1. cooperite (PtS), neutral antisite sulfur on the platinum sublattice, biaxially strained by -1% in the (001) plane, cell of 32 atoms: HSE06@PBE calculated largest energy gap near the Fermi level 1.200 eV, calculated E_LUMO − E_HOMO 1.200 eV; vs experiment: undoped PtS (P42/mmc): optical gap 0.8 eV (298 K)
2. In2Te5 (Cmc2_1): r²SCAN+D3(BJ) (remark: doubtful) direction-averaged hole mass mh (harmonic mean) 0.379 m_e
3. MnP-type IrSi(001) surface, 9.4 Å thick layer: r²SCAN (remark: doubtful: it includes the strain energy of another functional's geometry) surface energy σ 2.41 J m⁻²
4. Pd3Na (I4/mmm): GGA-PBE electronic DOS in a window of about ±0.2 eV centered on the Fermi energy 1.142 states/eV per atom, average vF 2.174 10⁵ m/s
5. AuAgK4Sb2 (C2/m): SCAN (remark: doubtful: it includes the strain energy of another functional's geometry) mixing enthalpy with respect to Cmcm K2AuSb and Cmcm K2AgSb -1.043 meV/atom
6. Ga2SeS (P3m1): r²SCAN+D3(BJ) atomic volume 22.9 Å^3/atom
7. HfTi2N3 (Immm), P substituting for N (site 2 of 2), 16.7% P: GGA-PBEsol electronic DOS in a window of about ±0.4 eV centered on the Fermi energy 0.423 states/eV per atom
8. Nb2WMo3S6Se6 (P-62m): LDA (remark: doubtful: it includes the strain energy of another functional's geometry) mixing enthalpy with respect to P-6m2 WMoS2Se2 and P-6m2 NbMoS2Se2 -5.148 meV/atom
9. BiIn2P (P4mm): LDA electronic DOS in a window of about ±0.4 eV centered on the Fermi energy 0.310 states/eV per atom
10. Sn2GeSi (R3m), bismuth at the tin position (next to 1 Ge and 3 Si), sublattice concentration 1/14: PET-OMat-S (machine-learned potential) substitutional energy 0.77 eV
11. Zn2Cd2S3Se (Cm), gallium at the cadmium position (next to 4 S), sublattice concentration 1/8: r²SCAN calculated largest energy gap near the Fermi level 1.469 eV, calculated E_LUMO − E_HOMO 0.000 eV
12. TiZrSe4, sheet: GGA-PBEsol a 3.609 Å, average nearest-neighbor distance 2.574 Å, out-of-plane distance between the outermost atoms 3.184 Å, average nearest-neighbor distance around Ti (CN = 6) 2.558 Å, average nearest-neighbor distance around Zr (CN = 6) 2.654 Å
13. PtZrSi (Pnma), neutral vacant platinum site, pure-element reservoirs, 24-atom supercell: PET-OMAD-S+D3(BJ) (machine-learned potential) E_form 3.52 eV
14. rhombohedral perovskite AlBiO3, neutral vacant aluminum site, pure-element reservoirs, 40-atom supercell: PBE+D3 (remark: doubtful: it includes the strain energy of another functional's geometry) E_form 10.20 eV
15. AlBN2 (P3m1), scandium at the aluminum position (site 1 of 2), -2% biaxial strain in the (0001) plane (indexed on the ordered cell), 1 in 8: PET-OMat-S (machine-learned potential) substitutional energy 1.89 eV
16. Pb2SnCGe2 (P3m1), phosphorus at the germanium position (next to 4 Pb), with 25% phosphorus: GGA-PBE a 4.245 Å, unit cell dimension c 10.55 Å, doped-site bond distance d_avg, averaged over the 4 nearest neighbours 2.725 Å, relative change in volume per atom -0.344 %
17. Ge3N4 (I-43d), carbon at the nitrogen position, sublattice concentration 1/16: GGA-PBE substitutional energy 2.04 eV
18. CrB(001) surface (Cmcm), 5.8 Å thick layer: GGA-PBEsol electronic DOS in a window of about ±0.2 eV centered on the Fermi energy 0.767 states/eV per atom, spin polarization ratio near the Fermi energy 25.41 %
19. HgTi2C2 (P4mm), neutral antisite carbon on the mercury sublattice, pure-element reservoirs, 40-atom supercell: r²SCAN E_form 2.72 eV
20. MgZnF4 (Cmmm), (100) surface, 10.1 Å film: GGA-PBEsol E_vac − E_VBM 8.75 eV
21. Al8As3PSb4 (R3m): GGA-PBE (remark: doubtful: it includes the strain energy of another functional's geometry) mixing enthalpy with respect to R3m Al2AsSb and R3m Al2PSb 1.118 meV/atom
22. InAlGaAs3 (C2221), (110) surface, 5.5 Å film: GGA-PBEsol surface energy σ 0.95 J m⁻²
23. Ti5Zr2HfN4 (Amm2): GGA-PBEsol electronic DOS in a window of about ±0.4 eV centered on the Fermi energy 0.516 states/eV per atom, mixing enthalpy with respect to Amm2 Zr3Ti5N4 and Amm2 Hf3Ti5N4 0.120 meV/atom
24. HfLa2BaO6 (P2_1/c): WC (remark: doubtful) direction-averaged hole mass mh (harmonic mean) 2.977 m_e
25. TiW (Cmmm), Sc substituting for Ti, 1 in 16: r²SCAN electronic DOS in a window of about ±0.4 eV centered on the Fermi energy 1.168 states/eV per atom
26. YBiO2Te(100) surface (I4mm), 3.9 Å thick layer: LDA E_vac − E_VBM 4.67 eV
27. Pb4Hf3ZrS12 (Pm): LDA formation energy per atom -1.27 eV per atom
28. zinc-blende BAs(110) surface, 15.3 Å thick layer: GGA-PBEsol (remark: doubtful: it includes the strain energy of another functional's geometry) surface energy σ 1.67 J m⁻²
29. Ag, (0001) film, about 7 Å thick, with Cu for the outermost Ag: PBE+D4 (remark: doubtful) electronic DOS in a window of about ±0.2 eV centered on the Fermi energy 0.350 states/eV per atom
30. HfMoO5 (Pmn21), (100) surface, 7.7 Å film: GGA-PBEsol E_vac − E_VBM 7.06 eV
31. rock-salt ScC: r²SCAN a 4.678 Å, crystallographic density Dx 3.696 g/cm^3, average nearest-neighbor distance 2.339 Å, shortest interatomic distance 2.339 Å; vs experiment: density 3.59 g/cm³
32. chalcopyrite InCuSe2, titanium at the indium position, with 25% titanium: GGA-PBEsol a 5.719 Å, unit cell dimension c 11.52 Å, doped-site bond distance d_avg, averaged over the 4 nearest neighbours 2.469 Å, relative change in volume per atom -2.136 %